DFT results

GeSi11 in P3m1 / LDA / harmonic mean of the directional hole effective masses: 0.241 m_e
rhombohedral SnSi5C4Ge2 in R3 / r²SCAN / harmonic mean of the directional hole effective masses: 0.396 m_e
monoclinic Mg4HfSiO8 in C2/m / PBE (remark: doubtful) / harmonic mean of the directional hole effective masses: 3.339 m_e
elpasolite Cs2LiLaCl6, +0.75% shear strain between [001] and [110] / vdW-DF-cx (remark: doubtful) / harmonic mean of the directional hole effective masses: 1.801 m_e
trigonal ordered Cd0.5Zn0.5Te in P3m1, -0.8% biaxial strain in the (0001) plane / PBE / harmonic mean of the directional hole effective masses: 0.186 m_e / elastic strain energy: 1.059 meV atom⁻¹ / average in-plane normal stress (+ tensile, − compressive): -0.627 GPa
orthorhombic ordered SnS1.5Se0.5 in Imm2 / LDA (remark: doubtful) / harmonic mean of the directional hole effective masses: 0.593 m_e
tetragonal InS in I4/mcm, on the lattice of InSe / PBEsol (remark: doubtful: the gap is so narrow that the bands may be inverted) / harmonic mean of the directional hole effective masses: 0.523 m_e
tetragonal Ga4NP3 in P-4m2, +6.75% shear strain between [100] and [001] / revPBE+D3(BJ) / harmonic mean of the directional hole effective masses: 0.196 m_e / elastic strain energy: 17.51 meV atom⁻¹ / shear stress τ: 4.634 GPa
trigonal ordered Ge0.125Si0.875C in P3m1 / GFN1-xTB (tight binding) / harmonic mean of the directional hole effective masses: 1.043 m_e
tetragonal Al4P2AsSb in P-42m / LDA / harmonic mean of the directional hole effective masses: 0.261 m_e / polycrystalline shear modulus in the Voigt-Reuss-Hill approximation: 42.38 GPa / Hill Young's modulus E_H: 107.0 GPa / elastic stiffness constant C11: 114.2 GPa / elastic stiffness constant C12: 55.63 GPa
SnSSe, two-dimensional (2D) nanosheet, +1.5% uniaxial strain in its plane, at right angles to a shortest lattice vector / rev-vdW-DF2 / harmonic mean of the directional hole effective masses: 0.381 m_e / elastic strain energy: 1.709 meV atom⁻¹ / uniaxial stress as force per unit width (positive for tension): 0.869 N/m
trigonal NaAgCl2 in P3m1 / LDA / harmonic mean of the directional hole effective masses: 1.220 m_e